Crystal	Symmetry	System	Theory	Average DOS within approximately ±0.2 eV of the Fermi level [states/eV per atom]
HfMoWC2	R3m	at the lattice parameters of HfTiWC2	HSEsol	0.533
Sc2ZrN3	Immm	-	LDA	0.181